DFT results

r2SCAN ΔSCF predicts that Sb on Si's site next to interstitial N in diamond cubic Si in Fd-3m (charge 0, atom: Sb with 4 Si at 2.54 to 2.78 Å, part of the defect) (remark: such values missed their lab check, which had only other elements; one k-point can split like atoms by about 0.3 eV) has a Sb 3d XPS chemical shift vs. Sb on the Si site (q = +1) of -0.95 eV, an initial-state Sb 3d binding-energy shift with respect to the Sb_Si defect with charge +1 of -0.90 eV and a final-state component of the Sb 3d CLS (vs. Sb_Si with q = +1) of -0.05 eV.

HSE06 ΔSCF gives a Sb atom (bonded to 3 Ga at 2.61 to 2.68 Å; 2.1 Å into the GaSb from the interface) in a stack of Al2O3 on the Ga-terminated (001) face of GaSb (remark: atoms' shifts narrowly missed their lab check; one small model of the interface) a ΔEB(Sb 3d) referenced to the average line position inside the GaSb of -0.52 eV.

HSE06 ΔSCF on r2SCAN geometries predicts that the point defect Sb_Ga in GaAs (gallium monoarsenide) (charge 0, atom: Sb with 4 As at 2.69 to 2.74 Å, part of the defect) (remark: such values missed their lab check, which had only other elements; one k-point can split like atoms by about 0.3 eV) has a Sb 3d XPS chemical shift vs. Sb on the Ga site (q = +2) of -1.64 eV.

HSE06 ΔSCF on r2SCAN geometries gives the point defect Sb_N in GaN (gallium mononitride) (charge 0, atom: Sb with 4 Ga at 2.37 to 2.38 Å, part of the defect) (remark: such values missed their lab check, which had only other elements) a Sb 3d XPS chemical shift vs. Sb on the Ga site (q = +2) of -4.81 eV.

r2SCAN ΔSCF predicts that the Zn_Sn–Sb_Sn pair in rutile tin(IV) oxide (charge -1, atom: Sb with 6 O at 1.94 to 2.04 Å, part of the defect) (remark: such values missed their lab check, which had only other elements) has a Sb 3d XPS chemical shift vs. Sb on the Sn site (q = +1) of -0.98 eV, an initial-state Sb 3d binding-energy shift with respect to the Sb_Sn defect with charge +1 of -0.99 eV and a final-state component of the Sb 3d CLS (vs. Sb_Sn with q = +1) of 0.01 eV.